clean MgO(100) surface, O atom (bonded to C, and to Mg of the surface) of intact adsorbed HCOOH, adsorption density 0.71 nm⁻² by PBEsol ΔSCF on r²SCAN+rVV10 geometries (remark: at best metastable, as a reacted form is lower) -> O 1s core-electron binding energy (CEBE) from the adsorbate-free substrate's vacuum level on a scale anchored to one measured line 535.21 eV, O 1s BE shift from the substrate signal 1.17 eV
θ-alumina, F atom occupying an O lattice site next to an O vacancy (FO–VO), most stable configuration of each charge state by r²SCAN (remark: the supercell may bias an open shell's anisotropy; not checked against measurements) -> dE_f/dε for biaxial strain in the (001) plane, tension positive, q = 0 46 meV/%, dE_f/dε (uniaxial stress ∥ [100], tensile ε > 0, q = 0) -13 meV/%